Computed values

At the RPBE//r²SCAN+rVV10 level, the reaction Sn* + 4 F* + 2 NH3(g) → Sn vacancy + SnF4(NH3)2(g) at a top Sn atom (originally bonded to 5 O and 1 F) on surface-fluorinated rutile-type SnO₂(110) with an areal F density of 9.3 nm⁻² (1.29 nm² supercell) (remark: not checked against measurements; sensitive to the slab's thickness) shows an overall reaction energy per atom removed of 1.02 eV. According to rev-vdW-DF2//r²SCAN+rVV10, the etch reaction MnCl2(s) + 2 HBr(g) → MnBr2(g) + 2 HCl(g) of MnCl₂ (bulk) in R-3m (remark: only r2SCAN+rVV10 has a lab check's verdict) has an overall reaction energy per atom removed of 1.72 eV. At the rev-vdW-DF2//r²SCAN+rVV10 level, the reaction Sc* + 3 F* + Hdmae(g) → Sc vacancy + ScF2(dmae)(g) + HF(g) (dmae = 2-dimethylaminoethoxide) at a top Sc atom (originally bonded to 5 F) on fivefold site on the (100) surface of ScF₃ (1.62 nm² supercell) (remark: r2SCAN+rVV10 missed its lab check on which materials etch; includes a rearrangement of the surface; the vacancy's form may be peculiar to r2SCAN+rVV10) shows an overall reaction energy per atom removed of 4.61 eV. At the r²SCAN+rVV10 level, the reaction Fe* + 3 F* + 2 Al(CH3)3(g) → Fe vacancy + FeF(CH3)2(g) + 2 AlF(CH3)2(g) at a top Fe atom (originally bonded to 5 F) on fivefold site on the (01-12) surface of FeF₃ (1.33 nm² supercell) (remark: this method missed its lab check on which materials etch) shows an overall reaction energy per atom removed of 3.11 eV. According to HSE06-D3(BJ)//r²SCAN+rVV10, the reaction Sn* + 4 F* + 4 H2O(g) → Sn vacancy + Sn(OH)4(g) + 4 HF(g) at a top Sn atom (originally bonded to 6 F) on (001)-oriented SnF₄ surface (1.65 nm² supercell) (remark: r2SCAN+rVV10 missed its lab check on which materials etch) has an overall reaction energy per atom removed of 5.04 eV. According to ωB97M-V//r²SCAN+rVV10, the etch reaction CaF2(s) + 2 HCOOH(g) → Ca(HCOO)2(g) + 2 HF(g) of bulk CaF2 in Fm-3m (remark: only r2SCAN+rVV10 has a lab check's verdict) has an overall reaction energy per atom removed of 3.70 eV. At the HSE06-D3(BJ)//r²SCAN+rVV10 level, the reaction Hf* + 4 F* + N2H4(g) → Hf vacancy + HfF4(N2H4)(g) at a top Hf atom (originally bonded to 6 F; already out on the surface, 6.3 Å from its lattice site) on fluorinated (-111) surface of monoclinic HfO₂ with 18.3 F atoms per nm² (surface: rebuilt, cell area: 1.31 nm²) (remark: not checked against measurements; the surface has many rebuilt forms, and lower ones may exist; the surface is metastable, as it has a lower form) shows an overall reaction energy per atom removed of 1.43 eV. According to HSE06-D3(BJ)//r²SCAN+rVV10, the reaction Al* + 3 F* + 2 C2H6(g) → Al vacancy + AlF(C2H5)2(g) + 2 HF(g) at a top Al atom (originally bonded to 6 F) on 6-fold site of α-AlF₃(01-12) (1.92 nm² supercell) (remark: r2SCAN+rVV10 missed its lab check on which materials etch) has an overall reaction energy per atom removed of 9.05 eV. According to RPBE//r²SCAN+rVV10, the reaction Zr* + 4 F* + 4 Ga(NMe2)3(g) → Zr vacancy + Zr(NMe2)4(g) + 4 GaF(NMe2)2(g) at a top Zr atom (originally bonded to 6 F) on β-ZrF4(-111) (1.80 nm² cell) (remark: r2SCAN+rVV10 missed its lab check on which materials etch) has an overall reaction energy per atom removed of 2.21 eV. At the ωB97M-V//r²SCAN+rVV10 level, the reaction Hf* + 4 F* + 3 Hacac(g) → Hf vacancy + HfF(acac)3(g) + 3 HF(g) at a top Hf atom (originally bonded to 6 F) on amorphous HfOF2 (1.39 nm² cell) (remark: r2SCAN+rVV10 missed its lab check on which materials etch; one site of one small amorphous model) shows an overall reaction energy per atom removed of 2.50 eV. According to RPBE//r²SCAN+rVV10, the reaction Pd* + 2 Cl* + 2 H2(g) → Pd vacancy + PdH2(g) + 2 HCl(g) at a top Pd atom (originally bonded to 4 Cl) on α-PdCl2(110) (1.55 nm² cell) (remark: r2SCAN+rVV10 missed its lab check on which materials etch) has an overall reaction energy per atom removed of 2.56 eV. According to ωB97M-V//r²SCAN+rVV10, the etch reaction GaF3(s) + H2(g) → GaHF2(g) + HF(g) of bulk GaF3 in R-3c (remark: only r2SCAN+rVV10 has a lab check's verdict) has an overall reaction energy per atom removed of 2.97 eV. According to RPBE//r²SCAN+rVV10, the reaction Fe* + 2 Cl* + CH3CN(g) → Fe vacancy + FeCl2(CH3CN)(g) at a top Fe atom (originally bonded to 5 Cl) on (10-14)-oriented FeCl₂ surface (1.50 nm² supercell) (remark: not checked against measurements; includes a rearrangement of the surface; its electronic state is in doubt; the vacancy's form may be peculiar to r2SCAN+rVV10) has an overall reaction energy per atom removed of -0.55 eV. At the RPBE//r²SCAN+rVV10 level, the etch reaction LaCl3(s) + 2 CH3SH(g) → LaCl(SCH3)2(g) + 2 HCl(g) of bulk LaCl3 in P63/m (remark: only r2SCAN+rVV10 has a lab check's verdict) shows an overall reaction energy per atom removed of 3.28 eV. According to r²SCAN+rVV10, the reaction Co* + 2 F* + 2 CH4(g) → Co vacancy + Co(CH3)2(g) + 2 HF(g) at a top Co atom (originally bonded to 5 F) on (110)-oriented CoF₂ surface (1.25 nm² supercell) (remark: this method missed its lab check on which materials etch) has an overall reaction energy per atom removed of 7.44 eV. According to RPBE//r²SCAN+rVV10, the reaction Hf* + 4 Cl* + PF3(g) → Hf vacancy + HfCl4(PF3)(g) at a top Hf atom (originally bonded to 4 O and 3 Cl) on chlorinated monoclinic HfO₂(-111) surface at a Cl coverage of 9.2 nm⁻² (1.31 nm² supercell) (remark: not checked against measurements; includes the strain of a crowded layer; may include a rearrangement of the surface) has an overall reaction energy per atom removed of -2.31 eV. According to HSE06-D3(BJ)//r²SCAN+rVV10, the reaction Mg* + 2 Cl* + 2 CNCH3(g) → Mg vacancy + MgCl2(CNCH3)2(g) at a top Mg atom (originally bonded to 5 Cl) on (10-14)-oriented MgCl₂ surface (1.56 nm² supercell) (remark: not checked against measurements) has an overall reaction energy per atom removed of 1.57 eV. According to HSE06-D3(BJ)//r²SCAN+rVV10, the reaction La* + 3 F* + NH3(g) → La vacancy + LaF2(NH2)(g) + HF(g) at a top La atom (originally bonded to 9 F) on (0001)-oriented LaF₃ surface (1.33 nm² supercell) (remark: r2SCAN+rVV10 missed its lab check on which materials etch) has an overall reaction energy per atom removed of 7.36 eV. At the r²SCAN+rVV10 level, the etch reaction ZnF2(s) + THF(g) → ZnF2(THF)(g) of ZnF₂ (bulk) in P42/mnm shows an overall reaction energy per atom removed of 1.95 eV. At the RPBE//r²SCAN+rVV10 level, the reaction Li* + F* + Htfac(g) → Li vacancy + Li(tfac)(g) + HF(g) (tfac = trifluoroacetylacetonate) at a top Li atom (originally bonded to 5 F) on (100)-oriented LiF surface (1.18 nm² supercell) (remark: r2SCAN+rVV10 missed its lab check on which materials etch) shows an overall reaction energy per atom removed of 2.45 eV. According to rev-vdW-DF2//r²SCAN+rVV10, the reaction Mg* + 2 HCl(g) + CH3CN(g) → Mg vacancy holding 2 H + MgCl2(CH3CN)(g) at a top Mg atom (originally bonded to 5 O) on bare MgO(100) (1.41 nm² cell) (remark: not checked against measurements) has an overall reaction energy per atom removed of 0.01 eV. At the ωB97M-V//r²SCAN+rVV10 level, the reaction Zr* + 4 F* + 2 Hdmae(g) → ZrF2(dmae)2(g) + 2 HF(g) (dmae = 2-dimethylaminoethoxide) at the added Zr atom (originally bonded to 6 F) on (100) surface of β-ZrF₄ with one ZrF₄ unit added (1.54 nm² supercell) (remark: r2SCAN+rVV10 missed its lab check on which materials etch) shows an overall reaction energy per atom removed of 1.69 eV. At the ωB97M-V//r²SCAN+rVV10 level, the etch reaction CdF2(s) + 2 CO(g) → CdF2(CO)2(g) of CdF₂ (bulk) in Fm-3m (remark: only r2SCAN+rVV10 has a lab check's verdict) shows an overall reaction energy per atom removed of 2.82 eV. According to ωB97M-V//r²SCAN+rVV10, the etch reaction SrF2(s) + 2 Hdmae(g) → Sr(dmae)2(g) + 2 HF(g) (dmae = 2-dimethylaminoethoxide) of SrF₂ (bulk) in Fm-3m (remark: only r2SCAN+rVV10 has a lab check's verdict) has an overall reaction energy per atom removed of 5.25 eV. According to RPBE//r²SCAN+rVV10, the reaction La* + 3 HCl(g) + NH3(g) → La vacancy holding 3 H + LaCl3(NH3)(g) at a top La atom (originally bonded to 6 O) on La₂O₃(0001) (hexagonal, bare surface) (1.20 nm² supercell) (remark: not checked against measurements; the last uptake includes an O atom's return to its site) has an overall reaction energy per atom removed of -2.67 eV. According to ωB97M-V//r²SCAN+rVV10, the etch reaction 1/2 Y2O3(s) + 3 CF3COOH(g) → Y(CF3COO)3(g) + 1.5 H2O(g) of Y₂O₃ (bulk) in Ia-3 (remark: only r2SCAN+rVV10 has a lab check's verdict) has an overall reaction energy per atom removed of 0.49 eV. According to r²SCAN+rVV10, the reaction In* + 3 F* + 2 NMe3(g) → In vacancy + InF3(NMe3)2(g) at a top In atom (originally bonded to 6 F) on (01-12)-oriented InF₃ surface (1.17 nm² supercell) (remark: not checked against measurements) has an overall reaction energy per atom removed of 1.85 eV. According to rev-vdW-DF2//r²SCAN+rVV10, the etch reaction MgF2(s) + CH3SH(g) → MgF(SCH3)(g) + HF(g) of bulk MgF2 in P42/mnm (remark: only r2SCAN+rVV10 has a lab check's verdict) has an overall reaction energy per atom removed of 4.52 eV. At the ωB97M-V//r²SCAN+rVV10 level, the etch reaction CaO(s) + 2 HCl(g) + 2 pyridine(g) → CaCl2(py)2(g) + H2O(g) (py = pyridine) of CaO (bulk) in Fm-3m (remark: only r2SCAN+rVV10 has a lab check's verdict) shows an overall reaction energy per atom removed of -1.49 eV. At the RPBE//r²SCAN+rVV10 level, the etch reaction CuCl2(s) + dmpe(g) → CuCl2(dmpe)(g) (dmpe = 1,2-bis(dimethylphosphino)ethane) of bulk CuCl2 in C2/m (remark: only r2SCAN+rVV10 has a lab check's verdict) shows an overall reaction energy per atom removed of -0.94 eV. According to r²SCAN+rVV10, the reaction In* + 3 F* + 2 H2O(g) → In vacancy + InF(OH)2(g) + 2 HF(g) at a top In atom (originally bonded to 3 O and 3 F) on In₂O₃(111) (bixbyite, Ia-3, fluorinated surface, 3.4 F/nm²) (1.78 nm² supercell) (remark: this method missed its lab check on which materials etch) has an overall reaction energy per atom removed of 7.16 eV. At the r²SCAN+rVV10 level, the reaction Fe* + 3 Hhfac(g) → Fe vacancy holding 3 H + Fe(hfac)3(g) at a top Fe atom (originally bonded to 5 O) on clean (01-12) facet of α-Fe₂O₃ (1.35 nm² supercell) (remark: this method missed its lab check on which materials etch; another spin state is close in energy) shows an overall reaction energy per atom removed of -1.91 eV.